crystal; system; theory; remark; areal density of contacts from the film's Al to the electrode's Pt [per nm²]; shortest length of contacts from the film's Al to the electrode's Pt [Å]; mean length of contacts from the film's Al to the electrode's Pt [Å]; areal density of contacts from the film's Sc to the electrode's Pt [per nm²]; shortest length of contacts from the film's Sc to the electrode's Pt [Å]; mean length of contacts from the film's Sc to the electrode's Pt [Å]
short-circuited Pt(111)/wurtzite Al₀.₆₇Sc₀.₃₃N(0001)/Pt(111) capacitor; 8 cation planes thick, ordered alloy with zigzag chains of the rarer cation, fcc Pt strained to fit the film, single domain, with In in place of all the outermost cations at its top interface, polarized away from the top interface, at the interface that the polarization points toward; r²SCAN+rVV10; "not checked against measurements; an interface reacted"; 10.9; 2.52; 2.69; 14.5; 2.69; 3.15